DFT results

[PBEsol ΔSCF on r2SCAN+rVV10 geometries] α-cristobalite SiO₂ (101) with silanol number α_OH = 4.9 nm⁻² (single silanols), C atom (in C8H11O2Si; bonded to 2 C and Si) of the adsorbed product of the step O-H* + SiPh(OMe)3 → O-SiPh(OMe)2* + MeOH, 0.61 nm⁻² coverage (remark: its lab check passed, but had no case like this; the product may have lower forms): core-level C 1s binding energy (from the vacuum level of the adsorbate-free surface, calibrated to one measured line) = 290.03 eV